r²SCAN gives Mn2CuZn6 (P6/mmm) a DOS at the Fermi level of 0.32 per eV per atom.

r²SCAN gives Mg5Rh2Pt (Pbam) a DOS at the Fermi level of 0.43 per eV per atom.

r²SCAN+rVV10 predicts that Ca4YSe5 (I4/mmm) has a DOS at the Fermi level of 0.16 per eV per atom.

r²SCAN predicts that Eu3AlVS7 (P63) has a DOS at the Fermi level of 1.00 per eV per atom.

r²SCAN gives Cu6GaAl (Pmm2) a DOS at the Fermi level of 0.31 per eV per atom.

r²SCAN gives Ca3Ag7Zn4 (C2/m) a DOS at the Fermi level of 0.40 per eV per atom.

r²SCAN predicts that Ti6RhAs2 (P-62m) has a DOS at the Fermi level of 0.78 per eV per atom.

r²SCAN gives Mg4NiIrIn2 (P-6m2) a DOS at the Fermi level of 0.53 per eV per atom.

r²SCAN gives AgCu2O4 (I41/a) a DOS at the Fermi level of 0.44 per eV per atom.

r²SCAN+rVV10 gives LaY4Te5 (Immm) a DOS at the Fermi level of 0.59 per eV per atom.

r²SCAN gives Sc4Ta2In3C3 (C2/c) a DOS at the Fermi level of 0.47 per eV per atom.

r²SCAN gives MnPt5Ge (P4/mmm) a DOS at the Fermi level of 0.54 per eV per atom.

r²SCAN predicts that Hf6PdSn2 (P-62m) has a DOS at the Fermi level of 0.61 per eV per atom.

r²SCAN gives Ca2Pt2Ga (Immm) a DOS at the Fermi level of 0.40 per eV per atom.

r²SCAN predicts that V6AlSb (Pm-3) has a DOS at the Fermi level of 1.06 per eV per atom.

r²SCAN gives Nb2GaN (P63/mmc) a DOS at the Fermi level of 0.28 per eV per atom.

r²SCAN gives Ba7Pd4Pt (Cm) a DOS at the Fermi level of 0.51 per eV per atom.

r²SCAN gives Sr2Rh4InAs3 (P-4m2) a DOS at the Fermi level of 0.44 per eV per atom.

r²SCAN+rVV10 predicts that Ba4RhAg (C2/c) has a DOS at the Fermi level of 0.39 per eV per atom.

r²SCAN gives Ti3Ni2In3 (P-62m) a DOS at the Fermi level of 0.65 per eV per atom.

r²SCAN predicts that Ca4MgZn2 (R-3m) has a DOS at the Fermi level of 0.66 per eV per atom.

r²SCAN predicts that La3Ag2In9 (Immm) has a DOS at the Fermi level of 0.47 per eV per atom.

r²SCAN+rVV10 gives La2AgBi (P4/mmm) a DOS at the Fermi level of 0.63 per eV per atom.

r²SCAN gives Cu8Sb (I4/mmm) a DOS at the Fermi level of 0.31 per eV per atom.

r²SCAN gives CaMn2C2 (I4/mmm) a DOS at the Fermi level of 0.26 per eV per atom.

r²SCAN predicts that Eu2ZnVO2S2 (P3m1) has a DOS at the Fermi level of 0.33 per eV per atom.

r²SCAN predicts that Zr3PN (Cmcm) has a DOS at the Fermi level of 0.33 per eV per atom.

r²SCAN predicts that Sc4CON2 (I4/mmm) has a DOS at the Fermi level of 0.014 per eV per atom.

r²SCAN predicts that LaZn2As2 (P-3m1) has a DOS at the Fermi level of 0.34 per eV per atom.

r²SCAN gives PuScSn6 (P4/mmm) a DOS at the Fermi level of 0.66 per eV per atom.

r²SCAN gives CrV3S6 (P-1) a DOS at the Fermi level of 0.27 per eV per atom.

r²SCAN gives pyrochlore In2Ir2O7 a DOS at the Fermi level of 0.37 per eV per atom.